Calculated properties

Bi2SbSe3 in P3m1 / PET-OMat-S (machine-learned potential) (remark: doubtful: it includes the strain energy of another functional's geometry) / E_f -0.24 eV/atom
GeHf2N4 in P2_1/m, no. 11 / PBE (remark: doubtful) / E_f -0.91 eV/atom